GGA-PBEsol predicts that tetragonal TiPtAu (P4/nmm, #129) has a wavenumber of the lowest-lying optical phonon at the Brillouin zone centre (negative if imaginary) of 66.54 cm-1.
PET-OMat-S (machine-learned potential) gives hexagonal Ca<sub>2</sub>Ag<sub>6</sub>AlGa<sub>3</sub> (P-6m2, #187) a wavenumber of the lowest-lying optical phonon at the Brillouin zone centre (negative if imaginary) of 44.74 cm-1.
GGA-PBEsol predicts that Rb2KInBr4 (P2/m) has a wavenumber of the lowest-lying optical phonon at the Brillouin zone centre (negative if imaginary) of 28.56 cm-1, a mean clamped-ion dielectric constant of 3.196 and a direction-averaged n(0) of 1.788.
rVV10 predicts that trigonal Zr<sub>3</sub>SSe<sub>3</sub>Te<sub>2</sub> (P3m1, #156) has a wavenumber of the lowest-lying optical phonon at the Brillouin zone centre (negative if imaginary) of 19.25 cm-1.
HISS gives orthorhombic YNi<sub>4</sub>Ga (Cmmm, #65) (on the lattice of YNi4Si) a wavenumber of the lowest-lying optical phonon at the Brillouin zone centre (negative if imaginary) of 106.6 cm-1.
r²SCAN predicts that rhombohedral Hg<sub>4</sub>SSe<sub>2</sub>Te (R3m, #160) has a wavenumber of the lowest-lying optical phonon at the Brillouin zone centre (negative if imaginary) of 15.52 cm-1.
GGA-PBEsol gives orthorhombic Rb<sub>3</sub>InI<sub>4</sub> (Cmmm, #65) a wavenumber of the lowest-lying optical phonon at the Brillouin zone centre (negative if imaginary) of 20.38 cm-1, a mean clamped-ion dielectric constant of 3.550 and a direction-averaged n(0) of 1.884.
GGA-PBEsol gives orthorhombic Nb<sub>3</sub>MoRu<sub>2</sub> (Cmmm, #65) a wavenumber of the lowest-lying optical phonon at the Brillouin zone centre (negative if imaginary) of 120.0 cm-1.
r²SCAN gives CaNi3ZnAl (P2/m) a wavenumber of the lowest-lying optical phonon at the Brillouin zone centre (negative if imaginary) of 124.1 cm-1.
MACE-MPA-0 (machine-learned potential) predicts that monoclinic Ag<sub>2</sub>Ga<sub>2</sub>SeTe<sub>3</sub> (C2, #5) has a wavenumber of the lowest-lying optical phonon at the Brillouin zone centre (negative if imaginary) of 31.26 cm-1.
rev-vdW-DF2 gives rhombohedral niobium(II) oxide (NbO) (R-3m, #166) a wavenumber of the lowest-lying optical phonon at the Brillouin zone centre (negative if imaginary) of 250.3 cm-1.
HSE gives IrPdCuAl (F-43m) (+1% uniaxial strain along [110], other dimensions held) a wavenumber of the lowest-lying optical phonon at the Brillouin zone centre (negative if imaginary) of 154.0 cm-1.
GGA-PBEsol predicts that monoclinic Rb<sub>2</sub>Li<sub>2</sub>PbO<sub>4</sub> (C2/m, #12) has a wavenumber of the lowest-lying optical phonon at the Brillouin zone centre (negative if imaginary) of 54.55 cm-1, a mean clamped-ion dielectric constant of 4.096 and a direction-averaged n(0) of 2.024.
MACE-MPA-0 (machine-learned potential) predicts that rhombohedral CuAlSn<sub>2</sub>O<sub>6</sub> (R3, #146) has a wavenumber of the lowest-lying optical phonon at the Brillouin zone centre (negative if imaginary) of 63.60 cm-1.
optB88-vdW gives AuIn2 (Fm-3m) (-0.75% uniaxial strain along [110]) a wavenumber of the lowest-lying optical phonon at the Brillouin zone centre (negative if imaginary) of 107.0 cm-1.
r²SCAN predicts that cubic RhPSe (P2<sub>1</sub>3, #198) (at 10 GPa) has a wavenumber of the lowest-lying optical phonon at the Brillouin zone centre (negative if imaginary) of 152.9 cm-1.